DFT results

PtIr$_2$W$_2$B$_5$ [Imm2] by r²SCAN -> net moment 0.00 μB per atom